DFT results

* Zr5Rh2Pt (Fmmm), neutral Rh vacancy, 32-atom cell: r²SCAN average outward displacement of the defect's nearest neighbors -0.117 Å, largest atomic shift in the host crystal 0.815 Å
* ZrRhAs (P31m), neutral vacancy on the rhodium sublattice (V_Rh), supercell size: 27 atoms: r²SCAN average outward displacement of the defect's nearest neighbors -0.057 Å, largest atomic shift in the host crystal 0.105 Å